DFT results

| Compound | Space group | Case | Functional | Remark | Result |
|---|---|---|---|---|---|
| MoNbS4 | P-6m2 | substitutional Cl impurity at the S site (next to 3 Nb), 1 in 16 | PBE | doubtful: it includes the strain energy of another functional's geometry | substitution energy E_sub -0.84 eV |
| rock-salt strontium telluride | Fm-3m | neutral Sr monovacancy, 32-atom cell | PBEsol+D3(BJ) | doubtful | total spin moment per cell 0.202 Bohr magnetons; largest single-site spin moment (m_max) 0.025 Bohr magnetons |
| cubic ReO3 | Pm-3m | W substituting for Re, 1 in 8 | vdW-DF-C09 | - | DOS near E_F (about ±0.4 eV) 0.235 states/eV per atom |
| C6NbTa2Ti3 | C2/m | - | PBEsol | - | DOS near E_F (about ±0.4 eV) 0.314 states/eV per atom |
| CdO6Sn2Zn | R3 | neutral Cd monovacancy, 40-atom cell | PBE | - | computed largest E_g near the Fermi energy 1.433 eV; computed ε(lowest unoccupied) − ε(highest occupied) 0.000 eV |
| Pt2Si3 | P63/mmc | neutral Pt-on-Si antisite defect (6-fold site), 30-atom cell | PBE | - | DOS near E_F (about ±0.4 eV) 0.307 states/eV per atom |
| HfN2OSi | Cc | - | MACE-MPA-0 (machine-learned potential) | - | Debye temperature from elastic constants 415.1 K |
| Cu2GaInO4 | P-3m1 | (10-10) surface plane, 10.9 Å film | rSCAN | - | electron affinity 4.52 eV |
| ordered Sb2S1.5Se1.5 | Pmc21 | two-dimensional structure, 2 layers | PBE+D3(BJ) | doubtful | valence band maximum below the vacuum level 5.20 eV |
| TiMoTe4 | Pmn21 | sheet, 2 layers | r2SCAN+rVV10 | doubtful | work function φ 5.15 eV |
| PtSe4Ti | P-3m1 | neutral Pt monovacancy, 24-atom cell, from the pure elements | MACE-MPA-0 (machine-learned potential) | doubtful: it includes the strain energy of another functional's geometry | energy of formation 2.79 eV |
| antifluorite lithia | - | (111) surface plane, 10.6 Å film | rigid-ion Morse (force field) | - | γ_surf 0.65 J/m2 |
| AlAsTe2Zr2 | P-4m2 | - | PBE+D3(BJ) | - | lattice parameter a 3.824 angstrom; c-axis length 8.663 angstrom |
| Al2As3Ga | Imm2 | (010) surface plane, 12.2 Å film | r2SCAN | - | electron affinity 4.07 eV |
| PtPdSi2 | Pmn21 | (010) surface, 16.6 Å film | PET-OMAD-S (machine-learned potential) | - | γ_surf 1.65 J/m2 |
| LuSiTi | P4/nmm | neutral Ti monovacancy, 24-atom cell | r2SCAN | - | average nearest-neighbor outward relaxation at the defect site -0.029 angstrom; maximum host-atom displacement 0.120 angstrom |
| Au2GaInS6 | P1 | - | PET-MAD-S 1.6 (machine-learned potential) | - | atomic volume 22.9 Å³/atom |
| BO2N | Pmm2 | sheet, 3 layers | LDA | doubtful | work function φ 7.78 eV |
| AuAg9Bi2 | Cmmm | - | rSCAN | - | DOS near E_F (about ±0.4 eV) 0.286 states/eV per atom |
| TaNb2Al9 | Immm | - | LDA | doubtful: it includes the strain energy of another functional's geometry | formation energy from the elements -0.41 eV atom⁻¹ |
| GeMgN4SnZn | P1 | - | PET-OMat-S (machine-learned potential) | - | formation energy from the elements -0.31 eV atom⁻¹ |
| SnGeSi6O16 | C2/m | - | HSE06 | doubtful: it includes the strain energy of another functional's geometry | GeSi3O8–SnSi3O8 mixing energy (C2/m endmembers as reference) 12.65 meV per atom |
| Pb3CdSn2Te3Se3 | Amm2 | - | PET-OMat-S (machine-learned potential) | - | atomic volume 31.0 Å³/atom |
| distrontium cuprate | Immm | (001) surface plane, 12.5 Å film | PBEsol | doubtful | DOS near E_F (about ±0.2 eV) 0.113 states/eV per atom |
| CuPtSn2 | P-3m1 | - | PET-OMAD-S (machine-learned potential) | - | G_VRH 36.71 GPa; Hill Young's modulus E_H 98.49 GPa; elastic tensor component C11 138.2 GPa; elastic tensor component C12 90.73 GPa; elastic tensor component C13 72.29 GPa; elastic tensor component C33 188.1 GPa |
| Al4MoTi | Amm2 | under -1% of biaxial strain in the (010) plane (on the ordered crystal's own axes) | PBE | - | DOS near E_F (about ±0.4 eV) 0.618 states/eV per atom |
| BiS3Sb3Te3 | Cm | neutral native Te interstitial, 30-atom cell | PBE+D3(BJ) | - | maximum host-atom displacement 1.459 angstrom |
| ordered GaP0.5Sb0.5 | P3m1 | (11-20) surface plane, 8.1 Å film | PBEsol | - | valence band maximum below the vacuum level 4.97 eV |
| In3N6Sc2Y | P3m1 | neutral In monovacancy (site 1 of 3), 36-atom cell, from the pure elements | PBE | doubtful: it includes the strain energy of another functional's geometry | energy of formation 4.39 eV |
| ordered GaSe0.5S0.5 | - | two-dimensional structure | r2SCAN | doubtful | valence band maximum below the vacuum level 6.40 eV |
| Al3AsIn2Sb4 | R3m | (11-20) surface plane, 6.7 Å film | MACE-MPA-0 (machine-learned potential) | - | γ_surf 0.40 J/m2 |
| AlBNP | R3m | neutral N monovacancy, 28-atom cell, from the pure elements | PBE+D3(BJ) | - | energy of formation 4.96 eV |